Simulation summary

Formula & Symmetry & System & Method & Result \\
\hline
V$_{2}$WCo$_{9}$ & R3m & - & r2SCAN meta-GGA & net magnetic moment 0.40 μB per atom \\
Sc$_{2}$V$_{4}$Ga$_{3}$N$_{3}$ & C2/c & - & r2SCAN meta-GGA & nearest neighbours (V–N) 1.99 Å; nearest neighbours (Sc–N) 2.20 Å; nearest neighbours (Ga–Ga) 2.64 Å \\
AgAu$_{5}$ & Cm & - & r2SCAN meta-GGA & resistivity times mean free path along worst axis 11.2 ×10⁻¹⁶ Ω m² \\
Sc2Co2Ga & Immm & - & r2SCAN meta-GGA & bulk modulus 115 GPa \\
La$_{2}$Pd$_{3}$ZnSb$_{4}$ & P-4m2 & - & r2SCAN meta-GGA & permittivity at 633 nm (ε1) 4.5; permittivity at 633 nm (ε2) 20 \\
Cs$_{3}$Ag$_{2}$LaF$_{9}$ & P-3m1 & - & r2SCAN meta-GGA & magnetisation 0.039 T; spin polarisation at Fermi level -100 % \\
Sr$_{2}$Bi$_{2}$S$_{5}$ & P-3m1 & - & r2SCAN+rVV10 & mean Bader basin volume (Sr) 18.4 Å³; mean Bader basin volume (Bi) 23.1 Å³; mean Bader basin volume (S) 31.4 Å³ \\
Ba$_{6}$Sb$_{2}$PN & P2$_{1}$/c & 121Sb Mössbauer resonance & r2SCAN+rVV10 & isomer shift against InSb (Sb) 1.00 mm/s; quadrupole coupling (Sb) 1.84 mm/s; field gradient Vzz (Sb) -4.20 ×10²¹ V/m²; field gradient's asymmetry (Sb) 0.87 \\